r2SCAN+rVV10 predicts that a single Al adatom on H-terminated Si(111) (one H per surface Si atom) (remark: the adatom is only metastable, as it can react with the surface; may depend on the cell and k-mesh) has a distance to the nearest H atom (at its lowest site) of 2.35 Å, a height above the clean surface's outermost atom (at its lowest site) of 0.49 Å and a magnitude of its Hirshfeld spin moment (at its lowest site) of 0.03 μB.